| crystal | space group | method | result |
|---|---|---|---|
| orthorhombic CsNaGeF<sub>6</sub> | Pbcm | HSE06 | computed energy gap 8.48 eV |
| In4Sn3Bi2 | C2/m | r²SCAN+rVV10 | In–Sn nearest-neighbor distance 2.97 angstrom; smallest indium–indium separation d<sub>min</sub> 3.01 angstrom; Sn–Bi nearest-neighbor distance 3.13 angstrom |